Calculated properties

[LAK on r2SCAN geometries] low-density amorphous structure of InGaZnO4 at 4.75 grams per cubic centimetre, Ga atom (bonded to 4 O at 1.82 to 1.95 Å), undefected host, quenched structure no. 6 (remark: such values missed their lab check; a learned potential made the glass): ⁷¹Ga quadrupolar coupling constant C_Q = -23.0 MHz
[LAK on r2SCAN geometries] amorphous 3:1:2 indium-gallium-zinc oxide, Ga atom (bonded to 4 O at 1.82 to 1.94 Å), undefected host, quenched structure no. 4 (remark: such values missed their lab check; a learned potential made the glass): ⁷¹Ga quadrupolar coupling constant C_Q = 20.4 MHz